ScPtPd2 (space group P4/mmm) / GGA-PBEsol / density of states within about 0.2 eV of the Fermi level: 0.767 states/eV per atom / mean Fermi velocity: 3.564 10⁵ m/s / shear modulus (Hill average): 81.90 GPa / Young's modulus (Hill average): 214.4 GPa / elastic constant C11: 259.7 GPa / elastic constant C12: 151.7 GPa
Au4Cu3In (space group I4/mmm), under uniaxial strain of +1.6% in the [100] direction / r²SCAN / density of states within about 0.2 eV of the Fermi level: 0.314 states/eV per atom / uniaxial stress, positive in tension: 0.108 GPa
NbMoRuCo (space group F-43m), under uniaxial strain of -1.2% in the [111] direction / SevenNet-0 (machine-learned potential) / energy relative to the unstrained cell: 1.076 meV/atom / uniaxial stress, positive in tension: -1.953 GPa
CdZn4O5 (space group Immm), +4.5% uniaxial strain along [010], other dimensions held / r²SCAN / energy relative to the unstrained cell: 13.35 meV/atom / uniaxial stress, positive in tension: 8.306 GPa
YFeC2 (space group P4/nmm) / HSE (remark: doubtful: it includes the strain energy of another functional's geometry) / energy of formation: -0.04 eV/atom
PbSn4O9 (space group C2) / r²SCAN / energy of formation: -1.60 eV/atom
La2PtCuAl4 (space group Amm2) / DFT-LDA / calculated band gap: 0.00 eV
Pb3Zn2Te5 (space group R-3m) / GGA-PBEsol / energy of formation: -0.25 eV/atom
V6MnCo (space group Cmmm), -0.75% isotropic strain within the (010) plane / HISS / calculated band gap: 0.00 eV
CsRb3Pd2H8 (space group P-4), at 4 GPa / DFT-LDA / mean electron mass: 1.05 m_e
Ga2AlN2P (space group Imm2) / r²SCAN / hole mass (harmonic mean over directions): 0.445 m_e / median energy of the optical transitions: 6.338 eV
PbCaSn2O6 (space group P4/mmm) / PBEsol+D3 / calculated band gap: 1.78 eV
Na2AlH5 (space group P4/mmm), +1.2% isotropic strain within the (110) plane / DFT-LDA / mean electron mass: 0.42 m_e
AuZn5 (space group P4/mmm) / PET-MAD-S 1.6 (machine-learned potential) / lowest optical phonon at the zone centre (negative if imaginary): 34.12 cm⁻¹
NaAu3ZrTe4 (space group P-42m), -2.4% isotropic strain within the (100) plane / r2SCAN+SOC (remark: doubtful) / mean electron mass: 0.57 m_e
GdMnSi (space group P4/nmm), +1% isotropic strain within the (100) plane / PBEsol+DMFT / largest lasting moment of a d shell in the paramagnet: 1.953 μB / largest instantaneous moment of a d shell: 2.629 μB
Co2PtNi (space group Amm2) / SOGGA / net moment: 1.17 μB/atom
fluorine (space group Fmmm), at p = 2 GPa / HSE06+D3 / mean electron mass: 1.33 m_e
NiCdF6 (space group R-3), uniaxial [0001] strain of +2%, laterally clamped / GGA-PBEsol (remark: doubtful: two programs disagree under PBEsol) / mean electron mass: 3.62 m_e
K2MgZrSe3S (space group C2/m), C2/m configuration, 50% heteroatomic pairs / HSE / calculated band gap: 1.72 eV
YRhH6 (space group R-3m) / MS2 / calculated smallest direct gap: 2.686 eV
In2PbCl2Br2 (space group C2/m), +1.2% isotropic strain within the (001) plane / r2SCAN+rVV10 / lattice constant a: 15.55 Å / lattice constant b: 4.334 Å / lattice constant c: 7.435 Å / density: 4.839 g/cm³ / mean distance to the nearest neighbour: 2.980 Å / shortest distance from Pb to its first shell of neighbours: 2.894 Å
LuSeO3F (space group P-1), -1.5% biaxial strain in (001), no Poisson relaxation / GGA-PBEsol / mean electron mass: 1.72 m_e
CaSi4O4 (space group I4_1/amd) / BEEF-vdW / energy of formation: -1.28 eV/atom
Cs3RbF4 (space group Im-3m) / GGA-PBEsol (remark: doubtful) / hole mass (harmonic mean over directions): 1.835 m_e
MgZnSn2As4 (space group Aem2) / mBJ / mean electron mass: 0.08 m_e
CaS2C2O6F6 (space group R-3) / r²SCAN / calculated smallest direct gap: 7.636 eV
CoRu2Sb (space group Fm-3m), +1% biaxial strain in the (111) plane / GGA-PBEsol / volume: 14.4 Å³/atom
Pt7Al (space group Fm-3m) / SG4 / volume: 14.8 Å³/atom
C10H16N2O2 (space group P-1), at 1 GPa / evGW@r2SCAN / calculated smallest direct gap: 5.954 eV
CoPd7 (space group I4/mmm) / GGA-PBEsol / lattice constant a: 3.833 Å / lattice constant c: 15.39 Å / density: 11.81 g/cm³ / mean distance to the nearest neighbour: 2.679 Å
Co4Au5 (space group I4/mmm), non-spin-polarized / DFT-LDA / calculated band gap: 0.00 eV